Computed values

Formula	Space group	Theory	Result
CsBrCl4	P-1, #2	r²SCAN+rVV10 with independent particles and HSE06's gap, at long wavelengths	long-wavelength birefringence in the independent-particle approximation 0.566; static refractive index in the independent-particle approximation 1.97
BiBrCl2	Pnma, #62	hybrid DFT (HSE06)	theoretical minimum direct band gap 4.10 eV